We ran PBE0@PBE on AuTeI (P2_1/c) and found that its theoretical lowest direct band-gap energy E_dir is 2.057 eV. Experiment gives it an optical gap of 0.9 eV (approximate value, spectral reflectance).